Simulation summary

crystal & symmetry & system & method & remark & result \\
\hline
Nb2RuCo3 & P63/mmc & - & r²SCAN & - & lattice parameter along the a axis 4.768 Å; unit-cell edge length c 8.230 Å \\
Ir$_2$Pd$_2$Co$_3$NiSi$_4$ & Fmm2, No. 42 & - & SevenNet-l3i5 (machine-learned potential) & - & bulk modulus K 236 GPa \\
BaIn$_2$Ga(010) surface & Amm2, No. 38 & 10.1-Å-thick slab & HSE & doubtful: it includes the strain energy of another functional's geometry & specific surface energy 0.4 J/m² \\
Ti$_4$Co & I4/m, No. 87 & - & PBEsol+DMFT & - & computed E$_g$ 0.0 eV \\
CaMoSiO$_5$ & C2/c, No. 15 & In-on-Si substitution, substitution level 1/4 & PBEsol+DMFT & - & long-time d-shell moment in the paramagnet (maximum over sites) 1.581 μB; max. instantaneous d moment 2.078 μB \\
PdCrO4 & I41md & (100) surface, 9.5 Å film & GGA-PBEsol & - & computed E$_g$ 0.0 eV \\
Ti$_9$VSi$_6$ & P312, No. 149 & - & r²SCAN & - & average DOS within approximately ±0.4 eV of the Fermi level 0.625 states/eV per atom \\
Ni$_3$Fe(100) surface & P4/nmm, No. 129 & 3.7-Å-thick slab & BLYP & - & magnetic moment per atom 1.3 μ_B/atom \\
Sr$_4$TaTi$_3$O$_{12}$ & Im$\bar{3}$m, No. 229 & neutral B interstitial, 40-atom supercell, elemental reference states & GAM & doubtful: it includes the strain energy of another functional's geometry & energy of formation 6.0 eV \\
Cd6Zn2SSe7 & P3m1 & neutral Zn-on-Cd antisite (site 3 of 6), 48-atom cell & HSE & - & computed largest spacing between adjacent energy levels near the Fermi level 1.599 eV; computed E$_{gap}$ (HOMO-LUMO) 1.599 eV \\
Ag$_6$Al(11$\bar{2}$0) surface & R$\bar{3}$, No. 148 & 3.8-Å-thick slab & HSE & doubtful: it includes the strain energy of another functional's geometry & specific surface energy 0.9 J/m² \\
Sc$_8$As$_4$S$_3$ & C2/m, No. 12 & In-on-Sc substitution (next to 3 As and 2 S), In doping level: 12.5% & rSCAN & - & average DOS within approximately ±0.4 eV of the Fermi level 0.349 states/eV per atom \\